{"compound": "GaAs", "system": "iridium substitutional on gallium", "method": "r2SCAN", "minimum Ir–As interatomic distance in charge state +2 [Å]": 2.39, "Δr(Ir) from the lattice site, q = +2 [Å]": 0.07, "minimum Ir–As interatomic distance in charge state +1 [Å]": 2.39, "Δr(Ir) from the lattice site, q = +1 [Å]": 0.03, "minimum Ir–As interatomic distance in charge state 0 [Å]": 2.37, "Δr(Ir) from the lattice site, q = 0 [Å]": 0.19}
{"compound": "gas-phase dissociation TaF4(NHMe)⁺ → TaF4 + NHMe⁺ (rearranged)", "method": "ωB97M-V//ωB97X-D3(BJ)", "remark": "not checked against measurements", "dissociation energy (T = 0 K) [eV]": 0.63}
{"compound": "Lu,Ta-codoped polar orthorhombic Hf₀.₅Zr₀.₅O₂ (Pca2₁) with 6.25% Lu and 6.25% Ta on the cation sites", "system": "unstressed, disorder represented by a single Hf₁₄Zr₁₄Lu₂Ta₂O₆₄ quasirandom cell", "method": "r²SCAN+rVV10", "effective coordination number of lutetium": 6.8, "mean bond distance of Lu to its bonded neighbours [Å]": 2.226, "effective coordination number of hafnium": 6.7, "mean bond distance of Hf to its bonded neighbours [Å]": 2.132, "effective coordination number of zirconium": 6.8, "mean bond distance of Zr to its bonded neighbours [Å]": 2.145}
{"compound": "an O vacancy with added N near the interface of amorphous SiO2 on amorphous InGaZnO4 (model 2)", "system": "3.2 Å into the amorphous InGaZnO4 from interface 1", "method": "HSE06", "remark": "one site in one model; this method missed its lab check", "thermodynamic transition level ε(+1/-1) relative to the valence band maximum of amorphous InGaZnO₄ [eV]": 1.24}